w-Al0.67Sc0.33N(0001) capacitor (W(110) electrodes, shorted, V = 0), 8 cation planes thick, ordered alloy with zigzag chains of the rarer cation, bcc W strained to fit the film, abrupt single-domain model, with 1/3 N added for each outermost cation at its top interface, polarized toward the top interface, planes counted from the interface that the polarization points away from by r²SCAN+rVV10 (remark: not checked against measurements) → layer-resolved out-of-plane cation–anion polar shift (cation layer 7) 0.51 Å, layer-resolved out-of-plane cation–anion polar shift (cation layer 8) 0.56 Å
wurtzite AlN(0001) film sandwiched between O-terminated IrO2(101) electrodes under short-circuit conditions, 8 cation planes thick, rutile IrO2 strained to fit the film, single domain, polarized from bottom to top, with one N vacancy in the outermost layer at the bottom interface, one per 50 Å², neutral cell, planes counted from the interface that the polarization points away from by r²SCAN+rVV10 (remark: not checked against measurements; an electrode reconstructed) → layer-resolved out-of-plane cation–anion polar shift (cation layer 7) 0.59 Å, layer-resolved out-of-plane cation–anion polar shift (cation layer 8) 0.59 Å
w-Al0.67Sc0.33N(0001) capacitor (Mo(110) electrodes, shorted, V = 0), 8 cation planes thick, ordered alloy with zigzag chains of the rarer cation, bcc Mo strained to fit the film, single domain, with Y in place of all the outermost cations at its top interface, polarized toward the top interface, planes counted from the interface that the polarization points away from by r²SCAN+rVV10 (remark: not checked against measurements; an interface reacted) → layer-resolved out-of-plane cation–anion polar shift (cation layer 7) 0.52 Å, layer-resolved out-of-plane cation–anion polar shift (cation layer 8) 0.41 Å